{"compound": "chalcopyrite BCuSe2", "space_group": "I-42d, #122", "system": "gap: HSE06, wavelength: 589, thickness: 500", "method": "r2SCAN+rVV10 with independent particles and HSE06's gap, at 589 nm", "refractive index n at 589 nm (below the direct band gap)": 3.071, "optical birefringence at λ = 589 nm (provided ħω is below the direct bandgap)": 0.020}
{"compound": "Ba3MgNbO9Ta", "space_group": "P3m1, #156", "system": "gap: HSE06, wavelength: 589, thickness: 500", "method": "r2SCAN with independent particles and HSE06's gap, at 589 nm", "refractive index n at 589 nm (below the direct band gap)": 2.11, "optical birefringence at λ = 589 nm (provided ħω is below the direct bandgap)": 0.023}
{"compound": "silver(I) tungstate (Ag2WO4)", "space_group": "Pnnm, #58", "system": "gap: HSE06, wavelength: 589, thickness: 500", "method": "r2SCAN with independent particles and HSE06's gap, at 589 nm", "refractive index n at 589 nm (below the direct band gap)": 2.26, "optical birefringence at λ = 589 nm (provided ħω is below the direct bandgap)": 0.104}
{"compound": "cubic STO", "system": "gap: HSE06, wavelength: 589, thickness: 500", "method": "r2SCAN with independent particles and HSE06's gap, at 589 nm", "refractive index n at 589 nm (below the direct band gap)": 2.31, "optical birefringence at λ = 589 nm (provided ħω is below the direct bandgap)": 0.000}
{"compound": "chalcopyrite copper aluminum sulfide", "space_group": "I-42d, #122", "system": "gap: HSE06, wavelength: 589, thickness: 500", "method": "r2SCAN with independent particles and HSE06's gap, at 589 nm", "refractive index n at 589 nm (below the direct band gap)": 2.465, "optical birefringence at λ = 589 nm (provided ħω is below the direct bandgap)": 0.022}
{"compound": "BaCuS3Y", "space_group": "Cmcm, #63", "system": "gap: HSE06, wavelength: 589, thickness: 500", "method": "r2SCAN with independent particles and HSE06's gap, at 589 nm", "refractive index n at 589 nm (below the direct band gap)": 2.537, "optical birefringence at λ = 589 nm (provided ħω is below the direct bandgap)": 0.085}
{"compound": "cubic BZO", "space_group": "Pm-3m, #221", "system": "gap: HSE06, wavelength: 589, thickness: 500", "method": "r2SCAN with independent particles and HSE06's gap, at 589 nm", "refractive index n at 589 nm (below the direct band gap)": 2.07, "optical birefringence at λ = 589 nm (provided ħω is below the direct bandgap)": 0.000}
{"compound": "rhombohedral LaAlO3", "space_group": "R-3c", "system": "gap: HSE06, wavelength: 589, thickness: 500", "method": "r2SCAN with independent particles and HSE06's gap, at 589 nm", "refractive index n at 589 nm (below the direct band gap)": 2.05, "optical birefringence at λ = 589 nm (provided ħω is below the direct bandgap)": 0.017}